We ran HSE on MgCdZn2O4 in Cmmm and found that its calculated widest gap near the Fermi level is 2.603 eV and its calculated gap between filled and empty levels is 2.603 eV.